compound; system; method; remark; isotropic part of the zinc-67 hyperfine coupling [MHz]; ⁶⁷Zn anisotropic hyperfine constant b (A∥ = a + 2b) [MHz]
OZn; Re dopant on a Zn site, charge +3, spin 1, about C3v symmetry, nucleus: Zn with 4 O at 1.90 to 2.23 Å, 3.11 Å from the atom with the most spin, mean of 3 alike; PBEsol on HSE06 geometries; the isotropic part lacks core polarization; 15.6; 0.38
bixbyite In₂O₃; complex formed by a Zn dopant on an In site and a Zn dopant on an In site, charge -1, spin 1/2, on the In site with 6 O at a mean 2.18 Å and the In site with 6 O at a mean 2.19 Å, about C1 symmetry, nucleus: Zn with 6 O at 2.07 to 2.25 Å, part of the defect, 2.07 Å from the atom with the most spin; r2SCAN on HSE06 geometries; "this charge is never the stable one; the isotropic part lacks core polarization"; -32.2; 3.71